{"compound": "W₂Ta₂GeSi₇", "space_group": "Pm", "system": "(2,2) superlattice", "method": "SevenNet-l3i5 (machine-learned potential)", "volume [Å^3/atom]": 14.3}